Calculated properties

## LiHS [Ama2, No. 40]
LDA results
lowest optical phonon at the zone centre (negative if imaginary): 67.77 cm⁻¹
mean electronic relative permittivity: 3.458
long-wavelength refractive index (mean over directions): 1.860

## Ir2MgAl [P4/mmm, No. 123]
PBEsol results
lowest optical phonon at the zone centre (negative if imaginary): 118.0 cm⁻¹

## LaPtI [P-3m1, No. 164], under biaxial strain of +1.5% in the (0001) plane
rVV10 results
lowest optical phonon at the zone centre (negative if imaginary): 43.19 cm⁻¹

## CdYSn2 [P4/mmm, No. 123]
PBEsol results
lowest optical phonon at the zone centre (negative if imaginary): 81.87 cm⁻¹